BaZnPb (P63/mmc, No. 194) was studied in r²SCAN, where its CIE 1976 lightness equals 71, its a* value equals 11, its b* value equals -2 and its colour coordinate C* (CIELAB) equals 11.